Crystal; Symmetry; System; Functional; Remark; Result
ZrTi₂Sn₂S₁₀; -; freestanding sheet; DFT (r2SCAN); -; ionization energy 6.77 eV
Ti₃Mn₈Ga; P3m1, #156; Zr substitutional on Ti (next to 12 Mn and 4 Ti), 1/9 substitution; r²SCAN+rVV10+SOC; -; substitution energy E_sub 0.53 eV
CsNaMgO₂; C2/c, #15; -; SCAN+rVV10; -; me* 0.34 mₑ
Pb₂HfSnO₆; R3, #146; Al substitutional on Pb (site 1 of 2), 1/6 substitution; B1WC; -; "computed largest eigenvalue gap in the neighborhood of the Fermi level 1.217 eV; computed gap between the highest occupied and lowest unoccupied levels 1.154 eV; M_tot per cell 1 μ_B; largest atomic spin magnetic moment 0.318 μ_B"
Sb₂Te₂SeS; P1̄, #2; -; PBEsol+D3; doubtful: it includes the strain energy of another functional's geometry; mixing enthalpy with respect to C2/m SbTeSe and C2/m SbTeS 4.349 meV atom⁻¹
TaNb₂Mo₃; Cmm2, #35; -; rev-vdW-DF2; -; density of states N(E) averaged over approximately EF ± 0.2 eV 0.668 states/eV per atom
AuCoS2; P63/mmc; (11-20) surface, 6.6 Å film; DFT (r2SCAN); -; electron affinity 5.27 eV
ScTaCr₄; F4̄3m, #216; Ti substitutional on Sc, 1/4 substitution; hybrid DFT (HSE06); -; density of states N(E) averaged over approximately EF ± 0.4 eV 0.379 states/eV per atom
Ca₅PdAg₄; P4/mmm, #123; (1 1 0) surface, 5.1 Å thick layer; DFT (PBEsol); -; electron work function 2.66 eV
Mn₂Zr₂CGe₂; I4/mmm, #139; neutral Mn vacancy defect, 35-atom host supercell, chemical potentials taken from the elemental phases; DFT (PBEsol); -; defect formation enthalpy ΔHf 1.88 eV
Ag₄Al₃; Fmmm, #69; -; DFT (PBEsol); -; mean atomic volume 16.1 Å³/atom
Ti₅Mn₄Cu; P4/mmm, #123; (1 1 0) surface, 8.4 Å thick layer; DFT (PBEsol); -; electron work function 4.57 eV
Cr₄AlGeC₂; P6̄m2, #187; (112̄0) surface, 4.3 Å thick layer; hybrid DFT (HSE06); -; computed band gap Eg 0.00 eV
Rh6SnSb; Fm-3m; In substituting for Sn, 1 in 4; hybrid DFT (HSE06); -; substitution energy E_sub 0.76 eV
Ca₂Pt₃AuGe₄; C222, #21; As substitutional on Ge (site 1 of 3), 1/12 substitution; DFT (r2SCAN); -; "lattice parameter a 6.218 Å; unit-cell parameter b 6.203 Å; unit-cell parameter c 9.989 Å; ⟨dNN⟩ (dopant site, 4-fold coordination) 2.532 Å; volume change per atom 0.365 %"
Ti₂Ni₂Ga; P4/mbm, #127; -; rMS-RPBEl; -; density of states N(E) averaged over approximately EF ± 0.4 eV 0.612 states/eV per atom